| crystal | space group | case | method | remark | result |
|---|---|---|---|---|---|
| Zn2Cu3Ni | P4/mmm | - | DFT-r2SCAN | - | calculated band-gap energy 0.0 eV |
| AlB4P4N | R3m | - | DFT-r2SCAN | - | K0 172 GPa |
| TiSc2S5 | C2 | - | DFT-r2SCAN | - | volume per atom 22 Å³ per atom |
| ordered ZnHf0.5Ti0.5N2 | Pc | (112) surface plane | DFT-r2SCAN | - | E_surf 1.8 J/m² |
| RuRe14W | P-6m2 | - | DFT-r2SCAN | - | volume per atom 15 Å³ per atom |
| Zn2CaBa2As2F4 | I4/mmm | - | DFT-r2SCAN | - | volume per atom 19 Å³ per atom |
| SrMo2O7 | C2/c | (010) surface | DFT-r2SCAN | - | E_surf 0.2 J/m² |
| Hf5Si3 | I4/mcm | - | DFT-r2SCAN | - | G 86 GPa; elastic modulus (E) 216 GPa |
| SnZrRu2 | Fm-3m | temperature: 300, mass of: Zr, mass: 47.9 | Boltzmann equation in r2SCAN+rVV10, with Zr's mass set to 47.9 | without scattering by electrons | r2SCAN Boltzmann-transport lattice thermal conductivity κ_lat at 300 K, averaged over x, y and z, with the mass of one element artificially changed 22.64 W/(m K); lattice thermal conductivity along the most conductive direction at 300 K (BTE, r2SCAN, atomic mass of one element changed) 22.64 W/(m K); r2SCAN BTE phonon thermal conductivity κph in the direction of poorest heat conduction at 300 K, with one element assigned a different mass 22.64 W/(m K); ratio of κph along the most conductive direction to that along the least conductive at 300 K with one element assigned a different mass (Boltzmann transport, r²SCAN meta-GGA) 1.00; κ_lat (avg., isotopically pure, 300 K, r2SCAN-BTE, mass of one element modified) 26.81 W/(m K); a-axis lattice thermal conductivity κ_lat at 300 K with mass substitution on one element (r2SCAN, phonon BTE) 22.64 W/(m K) |
| Al2SiCN2 | Cmc21 | - | DFT-r2SCAN | - | calculated density 3.24 g/cm3; E_hull (compound itself excluded from the hull) 82 meV per atom; E_coh 5.95 eV/atom |
| CuLiTe | F-43m | temperature: 300, mass of: Li, mass: 9.6 | Boltzmann equation in r2SCAN, with Li's mass set to 9.6 | - | relative coherence contribution to the lattice thermal conductivity at 300 K (BTE, r2SCAN, one element's mass changed) 2.59 %; four-phonon scattering fraction for heat-carrying modes at 300 K from the Boltzmann transport equation with r2SCAN and an altered atomic mass for one element 15.7 %; phonon mean free path at 50% cumulative lattice thermal conductivity at 300 K (BTE, r2SCAN, one element's mass changed) 17.9 nm; a-axis lattice thermal conductivity κ_lat at 300 K with mass substitution on one element (r2SCAN, phonon BTE) 4.43 W/(m K); b-axis lattice thermal conductivity at 300 K (BTE, r2SCAN) with the atomic mass of one element changed 4.43 W/(m K); c-axis lattice thermal conductivity at 300 K from the Boltzmann transport equation in r2SCAN with the atomic mass of one element altered 4.43 W/(m K) |
| AlLuCaSi2 | Pnma | - | DFT-r2SCAN | - | volume per atom 20 Å³ per atom |
| In4AgRh5 | P4/m | - | DFT-r2SCAN | - | calculated density 11.03 g/cm3; E_hull (compound itself excluded from the hull) 10 meV per atom; E_coh 4.35 eV/atom; total DOS at the Fermi energy 0.28 per eV per atom |
| Ba13O12 | Immm | - | DFT-r2SCAN | - | smallest eigenvalue of the plasma frequency tensor 1.12 eV; ratio of the second-largest to the largest principal plasma energy 0.69; solar-weighted absorptance of a planar surface 85 %; LSPR quality factor −ε′/ε″ (λ = 1550 nm) 1.15; R at 1550 nm 33 %; reflectance difference between polarizations at 1550 nm 64 points |
| V4SiC3 | P6_3/mmc | - | DFT-r2SCAN | - | volume per atom 10 Å³ per atom |
| TmFe6Al6 | Immm | - | DFT-r2SCAN | - | calculated density 6.07 g/cm3; E_hull (compound itself excluded from the hull) -8 meV per atom; total DOS at the Fermi energy 0.46 per eV per atom |
| La3Rh9SiB5 | P-6m2 | spin-orbit: if heavy | isotropic Eliashberg theory in r2SCAN | - | superconducting transition temperature from isotropic Eliashberg theory 1.0 K |
| Bi2Pb2Te3Se2 | P-3m1 | - | HSE06+D3 | - | calculated smallest valence-to-conduction band separation at the same k-point 0.58 eV; calculated density 8.35 g/cm3; E_hull (compound itself excluded from the hull) 5 meV per atom |
| CrMoSe2S2 | P-6m2 | - | Boltzmann equation in r2SCAN+rVV10 | - | off-diagonal share of the lattice thermal conductivity at 300 K from r2SCAN Boltzmann transport 0.00 %; mean phonon Γ/ω (r2SCAN+vdW, 300 K) 0.4 % |
| FeMnN2 | P-4m2 | - | DFT-r2SCAN | - | calculated density 5.34 g/cm3; E_hull (compound itself excluded from the hull) 52 meV per atom; E_coh 4.68 eV/atom; total DOS at the Fermi energy 0.36 per eV per atom |
| Ti2Tc5Ge2 | P3m1 | - | DFT-PBEsol | - | magnetic moment per atom 0.0 μ_B/atom |
| Ga4ZnSe5 | P-3m1 | - | DFT-r2SCAN | - | magnetic moment per atom 0.0 μ_B/atom |
| Ni3Rh8 | C2/m | (11-2) surface | DFT-r2SCAN | - | E_surf 2.4 J/m² |
| Ge2Te3 | P-31m | - | optB86b-vdW | - | calculated density 5.97 g/cm3; E_hull (compound itself excluded from the hull) 48 meV per atom; total DOS at the Fermi energy 0.43 per eV per atom |
| Ag7Cd3Ga9Te20 | R3 | - | r2SCAN+rVV10 | - | K0 28 GPa |
| InK5Se4 | P2_1/m | - | r2SCAN+rVV10 | - | G 7 GPa; elastic modulus (E) 19 GPa |
| V2Ti2CrO8 | P1 | - | r2SCAN+U | - | G 100 GPa; elastic modulus (E) 260 GPa |
| ordered W0.5Mo0.5Te2 | P-6m2 | - | HSE06+D3 | - | ΔEf -0.2 eV/atom |
| ordered Ge0.75Si0.25S2 | C2 | carriers: holes | DFT-HSE06 | or more | largest principal hole effective mass (HSE06) 50 m0 |
| Sn2Th3S3 | I4/mmm | - | r2SCAN+rVV10 | - | ΔEf -1.6 eV/atom |
| BeSiF6 | R-3 | (2-1-13) surface plane | DFT-r2SCAN | - | E_surf 0.5 J/m² |
| Be2RuGdB2 | Pbam | - | DFT-r2SCAN | - | G 115 GPa; elastic modulus (E) 280 GPa |